Simulation summary

DFT-PBE gives the (010) face of Pt2GeSi in Pmc21 (slab thickness = 18.3 Å) a work function of 4.6 eV. PBE+D3 gives a two-dimensional structure of BiSbTe3 in P2/m (2-layer) an electron affinity of 4.1 eV. DFT-PBE predicts that CdZnSSe in P3m1 has a lattice constant a of 4.090 Å and a lattice constant c of 6.827 Å. DFT (LDA) predicts that 4H-ZnS has a lattice constant a of 3.740 Å and a lattice constant c of 12.26 Å. In the lab, it shows a = 3.81, c = 12.45 Å (4H). DFT (LDA) gives the point defect Ta_{Zr} (site 1 of 2) in Zr2GeSiO8 in I-4 (1 out of 4) a net spin moment of the cell of 1 μB and a largest spin moment on one atom of 0.663 μB. PET-OMAD-S (machine-learned potential) gives the scandium gallium nitride ScGaN2 in Fd-3m a volume of 10 Å³/atom. HSE06@PBE gives the (11-20) face of aluminum hydride AlH3 in R-3c (slab thickness = 11.2 Å) (remark: doubtful: the step to a band edge, which was taken from another method's bands, may not hold here) an ionization energy of 7.3 eV. DFT-PBEsol predicts that InBNSb in P3m1 (biaxially strained by -1.2% in the ordered crystal's own (0001) plane) has a lattice constant a of 3.555 Å and a lattice constant c of 6.139 Å. PBE+D3(BJ) predicts that a sheet of Ga2SeS in P3m1 (2 layers) (remark: doubtful) has an ionization energy of 5.9 eV. DFT-PBEsol predicts that CdZn3O4 in P3m1 has a volume of 13 Å³/atom. DFT-PBEsol gives Zn2SeTe in Pmn21 a bulk modulus of 56 GPa. DFT-PBEsol predicts that the tantalum molybdenum nitride TaMo3N4 in P-3m1 has a formation energy of -0.7 eV/atom. DFT (r2SCAN) predicts that Hg3MgS3Se in Pm has a volume of 26 Å³/atom. DFT (LDA) predicts that the (001) surface of CsI3 in Pnma (5.0 Å film) has an ionization energy of 6.2 eV. PBEsol+D3 gives the (001) face of Li-Ag compound LiAg in I41/amd (slab thickness = 9.1 Å) a work function of 3.4 eV. DFT-PBE gives the (100) face of SnGeO4 in I-4m2 (slab thickness = 5.9 Å) an ionization energy of 6.4 eV. revPBE predicts that the (11-20) surface of AgInTe2 in R3m (6.6 Å film) (remark: doubtful: it includes the strain energy of another functional's geometry) has a surface energy of 0.0 J/m2. DFT-PBE gives the (11-20) face of Pt-Cu-Sn compound PtCuSn2 in P-3m1 (slab thickness = 4.1 Å) a calculated band gap of 0.0 eV. PBE+D3(BJ) predicts that the (001) face of lutetium gallium oxide LuGaO3 in C2/m (slab thickness = 11.9 Å) (remark: doubtful: it includes the strain energy of another functional's geometry) has a surface energy of 1.8 J/m2. r2SCAN+D3(BJ) gives the neutral point defect V_{In} in delafossite CuInO2 in R-3m (calculated in a cell of 28 atoms) a net spin moment of the cell of 3.001 μB and a largest spin moment on one atom of 0.330 μB. DFT-PBE gives the point defect Zr_{Ti} in cubic TiC (1 out of 16) a density of states within about 0.4 eV of the Fermi level of 0.159 states/eV per atom. PET-OMat-S (machine-learned potential) predicts that the Ta-V-Ru compound TaVRu2 in P4/mmm has a formation energy of -0.3 eV/atom. DFT-PBEsol predicts that the (001) face of ruthenium cobalt silicide RuCoSi2 in P21 (slab thickness = 13.7 Å) has a surface energy of 2.1 J/m2. PBE+D3(BJ) predicts that a two-dimensional structure of InGaSSe in R3m (2-layer) (remark: doubtful) has an electron affinity of 5.0 eV.